Within DFT (PBEsol), rhombohedral scandium indium gallium oxide ScInGa2O6 in No. 146 (R3 ordering, 100% unlike pairs) is found to have a total energy minus that of the R3 configuration in which 54% of pairs are unlike of -12.93 meV per atom.